ωB97M-V//ωB97X-D3(BJ) run on electron-impact dissociative attachment of AlBr₃(C₂H₄) gas forming AlBr₂(C₂H₄) and Br⁻ (remark: not checked against measurements) finished: 0 K thermochemical limit for the reaction = 0.42 eV
PBE0-D3(BJ)//ωB97X-D3(BJ) run on gas-phase electron-impact dissociative ionization (SiF₃)₂O + e⁻ → SiF₃OSiF₂⁺ (rearranged) + F + 2e⁻, parent molecule: hexafluorodisiloxane (remark: not checked against measurements) finished: 0 K thermochemical limit for the reaction = 15.18 eV
PBE0-D3(BJ)//ωB97X-D3(BJ) run on the gas-phase dissociative ionization e⁻ + CFClBr2 → CClBr2 + F⁺ + 2 e⁻ finished: 0 K thermochemical limit for the reaction = 21.72 eV
CCSD(T)//ωB97X-D3(BJ) run on dissociative electron capture by gaseous BBr₂(SH) to form the BBr₂⁻ anion and neutral SH (remark: not checked against measurements) finished: 0 K thermochemical limit for the reaction = 2.71 eV
CCSD(T)//ωB97X-D3(BJ) run on the gas-phase dissociative ionization e⁻ + GaClI → GaCl⁺ + I + 2 e⁻ (remark: not checked against measurements) finished: 0 K thermochemical limit for the reaction = 10.74 eV
PBE0-D3(BJ)//ωB97X-D3(BJ) run on gas-phase dissociative electron attachment e⁻ + InH(OMe) → InH⁻ + OCH3 (remark: not checked against measurements) finished: 0 K thermochemical limit for the reaction = 1.36 eV
r2SCAN-D4//ωB97X-D3(BJ) run on gas-phase ion-pair formation e⁻ + Mg(OEt) → Mg⁺ + OEt⁻ + e⁻ (remark: not checked against measurements) finished: 0 K thermochemical limit for the reaction = 8.43 eV
B2GP-PLYP-D3(BJ)//ωB97X-D3(BJ) run on the gas-phase dissociative ionization e⁻ + SiCl(OSiH3) → Si(OSiH3) + Cl⁺ + 2 e⁻ (remark: not checked against measurements) finished: 0 K thermochemical limit for the reaction = 17.48 eV